Calculated properties

Formula & Space group & Case & Method & Remark & Result \\
\hline
diamond cubic Si & Fd-3m & Au on Si's site next to interstitial F, charge +2, Cs but nearly C3v symmetry, local vibrational mode: the only one, mainly a stretch of Si-F & PBEsol at r²SCAN's lattice & - & ω_harm (64-site cell, 1 k-point) 773 cm⁻¹ \\
amorphous SiO₂ slab bearing 4.1 OH per square nanometer of surface & - & band of the bend of OH bonded to Si (one mode per cell) at the reacting site after the step O-H* + O-Hf(NEtMe)3* → (O)2Hf(NEtMe)2* + HNEtMe (earlier: Hf(NEtMe)4 binds at O-H and loses NEtMe as HNEtMe), cell area 1.5 nm² & r²SCAN+rVV10 & such values missed their lab check in r2SCAN+rVV10; one small patch, and a learned potential made the glass; the product may have lower forms & harmonic vibrational frequency 935 cm⁻¹ \\